r2SCAN gives Mn substituting for Co (next to 4 Co and 4 Ir) in IrCo2Ga in F-43m (25% Mn) a density of states within about 0.4 eV of the Fermi energy of 0.472 states/eV per atom, a spin polarization P close to the Fermi level of -19.29 %, a net spin magnetic moment per cell of 8.732 μB and a maximum local spin moment of 3.452 μB.